{"formula": "chalcopyrite copper gallium sulfide", "case": "Ge dopant on a Ga site (Ge(Ga)), substitution level 1/8", "xc": "optB86b-vdW", "remark": "doubtful", "net spin magnetisation per cell [μ_B]": 0.109, "maximum site-projected spin moment [μ_B]": 0.017}
{"formula": "monoclinic In4Al3P3As4", "sg": "Cm, #8", "case": "Pb dopant on an In site (Pb(In)) (site 3 of 4), substitution level 1/12", "xc": "GGA-PBEsol", "remark": "doubtful", "net spin magnetisation per cell [μ_B]": 0.230, "maximum site-projected spin moment [μ_B]": 0.027}
{"formula": "anorpiment (arsenic trisulfide)", "case": "Pb dopant on an As site (Pb(As)) (site 1 of 4), substitution level 1/16", "xc": "rVV10", "remark": "doubtful", "net spin magnetisation per cell [μ_B]": 0.464, "maximum site-projected spin moment [μ_B]": 0.049}
{"formula": "tetragonal zinc germanate", "sg": "I4_1/amd, #141", "case": "B dopant on a Ge site (B(Ge)), substitution level 1/4", "xc": "r²SCAN", "remark": "doubtful", "net spin magnetisation per cell [μ_B]": 1}
{"formula": "cubic TiMnIrSn", "sg": "F-43m, #216", "case": "neutral Ir antisite on the Mn site (Ir(Mn)), 32-atom supercell", "xc": "HSE06", "remark": "doubtful", "net spin magnetisation per cell [μ_B]": 2}
{"formula": "tetragonal diiron boride", "sg": "I4/mcm, #140", "case": "Al dopant on a B site (Al(B)), substitution level 1/8", "xc": "optB86b-vdW", "remark": "doubtful", "net spin magnetisation per cell [μ_B]": 30.13}
{"formula": "rhombohedral RbAlC2O6", "sg": "R-3, #148", "case": "Ge dopant on an Al site (Ge(Al)), substitution level 1/4", "xc": "GGA-PBEsol", "net spin magnetisation per cell [μ_B]": 1, "maximum site-projected spin moment [μ_B]": 0.259}
{"formula": "SbBO3", "case": "Ti dopant on a Sb site (Ti(Sb)) in a sheet, substitution level 1/6", "xc": "GGA-PBEsol", "net spin magnetisation per cell [μ_B]": 1, "maximum site-projected spin moment [μ_B]": 0.588}
{"formula": "CdIn2O4", "sg": "I41/amd", "case": "Li substituting for In, 1 in 8", "xc": "GGA-PBEsol", "net spin magnetisation per cell [μ_B]": 2, "maximum site-projected spin moment [μ_B]": 0.236}
{"formula": "orthorhombic Na3TlI4", "sg": "Cmmm, #65", "case": "Te dopant on an I site (Te(I)) (next to 5 Na and 1 Tl), with 12.5% tellurium", "xc": "r²SCAN", "net spin magnetisation per cell [μ_B]": 1, "maximum site-projected spin moment [μ_B]": 0.326}
{"formula": "LiH2N", "case": "neutral missing Li atom (v(Li)) in a sheet, 48-atom supercell", "xc": "r²SCAN", "remark": "doubtful", "net spin magnetisation per cell [μ_B]": 1}
{"formula": "rutile germanium dioxide", "case": "W dopant on a Ge site (W(Ge)), substitution level 1/16", "xc": "GGA-PBEsol", "remark": "doubtful", "net spin magnetisation per cell [μ_B]": 0.361, "maximum site-projected spin moment [μ_B]": 0.142}